{"formula": "Ag3Cu2NiIn2", "sg": "R3m", "case": "at p = 10 GPa", "xc": "DFT-r2SCAN", "density of states within about 0.2 eV of the Fermi level [states/eV per atom]": 0.271}
{"formula": "Zr3TaSn2", "sg": "P-3m1", "xc": "DFT-HSE06", "density of states within about 0.2 eV of the Fermi level [states/eV per atom]": 0.383}
{"formula": "Sc4Ir2Mg", "sg": "R-3m", "xc": "DFT-PBEsol", "density of states within about 0.2 eV of the Fermi level [states/eV per atom]": 0.855}
{"formula": "Sc5InTe4", "sg": "I4/m", "case": "at 0.5 GPa", "xc": "DFT-PBEsol", "density of states within about 0.2 eV of the Fermi level [states/eV per atom]": 0.487}
{"formula": "Sr2RhFeGe2", "sg": "P-4m2", "xc": "DFT-r2SCAN", "density of states within about 0.2 eV of the Fermi level [states/eV per atom]": 0.668}
{"formula": "Ti3PtB4", "sg": "Pmmm", "case": "using the V3PtB4 cell parameters", "xc": "DFT-PBEsol", "density of states within about 0.2 eV of the Fermi level [states/eV per atom]": 0.366}
{"formula": "Pt3SSe5", "sg": "Cm", "xc": "vdW-DF-C09", "density of states within about 0.2 eV of the Fermi level [states/eV per atom]": 0.104}
{"formula": "Ba2Pt2Pd2P3", "sg": "I-4m2", "case": "using the Ca2Pt2Pd2P3 cell parameters", "xc": "AM05", "density of states within about 0.2 eV of the Fermi level [states/eV per atom]": 0.497}
{"formula": "Mn8Ge", "sg": "I4/mmm", "xc": "DFT-r2SCAN", "density of states within about 0.2 eV of the Fermi level [states/eV per atom]": 1.083}
{"formula": "CmO2", "sg": "Fm-3m", "case": "(111) biaxial strain, ε∥ = -1.5%, ε⊥ = 0", "xc": "EV93", "remark": "doubtful", "density of states within about 0.2 eV of the Fermi level [states/eV per atom]": 0.656, "mean Fermi velocity [10⁵ m/s]": 1.948, "spin polarisation near the Fermi level [%]": 100}
{"formula": "Zn8Sn", "sg": "I4/mmm", "case": "on the lattice of Cu8Sn", "xc": "optB88-vdW", "density of states within about 0.2 eV of the Fermi level [states/eV per atom]": 0.250}
{"formula": "Nb2CrRh", "sg": "P4/mmm", "xc": "LDA (VWN)", "density of states within about 0.2 eV of the Fermi level [states/eV per atom]": 0.782, "mean Fermi velocity [10⁵ m/s]": 3.600}
{"formula": "CaC2-type yttrium dicarbide", "case": "+2% uniaxial deformation along [110]", "xc": "TM", "density of states within about 0.2 eV of the Fermi level [states/eV per atom]": 0.260, "mean Fermi velocity [10⁵ m/s]": 9.115}
{"formula": "MnFe", "sg": "Cmmm", "case": "ε_biax = -2.4% in the (010) plane", "xc": "HSE12s", "remark": "doubtful: the run may have ended in a false, metastable or unconverged electronic or spin state", "density of states within about 0.2 eV of the Fermi level [states/eV per atom]": 0.336, "spin polarisation near the Fermi level [%]": -43.60, "largest spin moment on one atom [μB]": 3.619}
{"formula": "BaPbRuGe2", "sg": "I4mm", "xc": "DFT-PBEsol", "density of states within about 0.2 eV of the Fermi level [states/eV per atom]": 0.647, "shear modulus (Hill average) [GPa]": 30.30, "Young's modulus (Hill average) [GPa]": 80.68, "elastic constant C11 [GPa]": 128.7, "elastic constant C12 [GPa]": 54.64, "elastic constant C13 [GPa]": 57.97}
{"formula": "LaCoNiAs2", "sg": "P4/nmm", "xc": "SOGGA", "density of states within about 0.2 eV of the Fermi level [states/eV per atom]": 0.544}
{"formula": "TiNi2Al5", "sg": "P2/m", "xc": "DFT-HSE06", "density of states within about 0.2 eV of the Fermi level [states/eV per atom]": 0.358}
{"formula": "Ni6BBi2", "sg": "Fm-3m", "case": "-0.5% uniaxial strain along [110]", "xc": "DFT-PBEsol", "density of states within about 0.2 eV of the Fermi level [states/eV per atom]": 0.888, "energy relative to the unstrained cell [meV/atom]": 0.039, "uniaxial stress, positive in tension [GPa]": -0.248}
{"formula": "ordered TiVSi0.5Ge0.5", "sg": "I4mm", "xc": "DFT-PBEsol", "density of states within about 0.2 eV of the Fermi level [states/eV per atom]": 0.560}
{"formula": "CoPt3", "sg": "Pm-3m", "case": "-1% uniaxial deformation along [001]", "xc": "DFT-r2SCAN", "density of states within about 0.2 eV of the Fermi level [states/eV per atom]": 0.798, "mean Fermi velocity [10⁵ m/s]": 4.230, "spin polarisation near the Fermi level [%]": -16.87, "largest spin moment on one atom [μB]": 2.203, "expt.": "unstrained CoPt3 (L1_2 ordered, Pm-3m): ordered moment = 1.64 μB (for Co, bulk, chemically ordered, polarized neutron scattering)"}
{"formula": "MnRh2Pt6", "sg": "C2/m", "xc": "BLYP", "remark": "not the ground state", "density of states within about 0.2 eV of the Fermi level [states/eV per atom]": 1.348, "spin polarisation near the Fermi level [%]": 26.88, "largest spin moment on one atom [μB]": 3.544}
{"formula": "LaPt2Ge2", "sg": "P4/nmm", "xc": "LAK", "density of states within about 0.2 eV of the Fermi level [states/eV per atom]": 0.484}
{"formula": "V3CrC4", "sg": "P4/mmm", "xc": "mBEEF", "density of states within about 0.2 eV of the Fermi level [states/eV per atom]": 0.606}
{"formula": "AuGaSTe", "sg": "R3m", "case": "using the InGaSTe cell parameters", "xc": "r2SCAN+D3(BJ)", "density of states within about 0.2 eV of the Fermi level [states/eV per atom]": 0.465, "mean Fermi velocity [10⁵ m/s]": 4.573}